{"formula": "Ba5SrTi4O14", "sg": "Amm2", "xc": "r2SCAN meta-GGA", "enthalpy of mixing ΔH_mix from the I4/mmm end members Sr₃Ti₂O₇ and Ba₃Ti₂O₇ [meV atom⁻¹]": 5.874}